Simulation summary

Within DFT (r2SCAN), AlInMo4C2 [P-6m2, no. 187] is found to have a formation energy of -0.12 eV/atom. Within hybrid DFT (HSE06), Au3Cr [I4/mmm, no. 139] is found to have a formation energy of -0.14 eV/atom. Zr2TiS6 [P-31m] (P-31m order with 33% unlike pairs) was studied in optB88-vdW (remark: doubtful: it includes the strain energy of another functional's geometry), where its formation energy equals -1.85 eV/atom. Within PET-OMat-S (machine-learned potential), Cd6Ni [R-3m, no. 166] is found to have a formation energy of 0.09 eV/atom. Li2MgHgF6 [P4/mmm] was studied in rev-vdW-DF2, where its formation energy equals -2.39 eV/atom. Au6Si [R-3m, no. 166] was studied in r²SCAN+rVV10, where its formation energy equals 0.14 eV/atom. Within DFT (PBEsol), AlHg4Hf5 [P4/mmm, no. 123] is found to have a formation energy of -0.21 eV/atom. HgNaPS4 [I-4, no. 82] was studied in BEEF-vdW, where its formation energy equals -0.49 eV/atom. Within PET-OMat-S (machine-learned potential), Ni3Al3Co4 [P3m1, no. 156] is found to have a formation energy of -0.04 eV/atom. Within DFT (PBEsol), Sn2PdNi9 [P4/mmm, no. 123] is found to have a formation energy of -0.12 eV/atom. CdAg2SiSTe3 [Cm, no. 8] was studied in DFT (r2SCAN), where its formation energy equals -0.29 eV/atom. CoWZrSi2 [I-4m2, no. 119] was studied in DFT (r2SCAN) (remark: doubtful: it includes the strain energy of another functional's geometry), where its formation energy equals -0.36 eV/atom.